Calculated properties

With PET-OMat-S (machine-learned potential), we obtain for Na₄Ca₂CS₂ (P4/mmm, #123) a lowest zone-centre optic mode frequency (negative when imaginary) of -95.85 cm-1. Calculations on ordered In₀.₂₅Ga₀.₇₅As₀.₅Sb₀.₅ (P3m1, #156) (under biaxial strain of +0.8% in the (0001) plane) with AM05 yield a V/N of 27.9 Å³/atom. With PBEsol, we obtain for CoPdPt2Ge2Si2 (I4mm) (+1% biaxial strain in the (001) plane) an ε_⊥ (normal to the (001) plane) of -0.735 %. With PBE+D3(BJ), we obtain for ordered In₀.₂₅Ga₀.₇₅Se (P3m1, #156) a hole effective mass (harmonic mean over directions) of 0.169 m0. Calculations on GaAlSb2 (P3m1) with PBE yield a crystal density of 4.690 g/cm^3, a mean nearest-neighbor separation of 2.691 Å, an a-axis length of 4.388 Å, a c-axis lattice parameter of 7.224 Å and an avg. NN distance at the Sb site (4 neighbors) of 2.694 Å. Calculations on MnCuB₈ (C2/m, #12) (at 6 GPa) with PBE yield a D(E) averaged from about 0.2 eV below to about 0.2 eV above E_F of 0.287 states/eV per atom, an electron spin polarization in an energy window around E_F of 3.87 % and a largest local spin magnetic moment μ_spin of 0.510 μ_B. Calculations on PbBiInTe4 (I-4m2) with r2SCAN yield a ΔE_f of -0.24 eV/atom. With PBEsol, we obtain for InAlO3 (R3c) an elastic-constant Debye temperature T_D of 619.6 K. With PET-OMat-S (machine-learned potential), we obtain for In₆As₅Sb (Cm, #8) (remark: without LO-TO splitting) a top zone-centre optical mode of 208 cm-1. With PBEsol, we obtain for In₃AlAs₃Bi (Amm2, #38) a Hill-averaged shear modulus G_H of 21.30 GPa, an isotropic Young's modulus in the Voigt–Reuss–Hill (VRH) scheme of 56.09 GPa, a polycrystalline Poisson's ratio ν (Hill average) of 0.317, a speed of sound (longitudinal, polycrystalline) of 3.710 km/s, a v_t (polycrystal) of 1.922 km/s and an elastic-constant Debye temperature T_D of 208.5 K. Calculations on MgSnO₂ (P4mm, #99) with PBEsol+D3 yield a hole effective mass (harmonic mean over directions) of 1.115 m0. With PBE, we obtain for BAlAsSb (Pmm2) a bulk modulus B_0 of 75 GPa.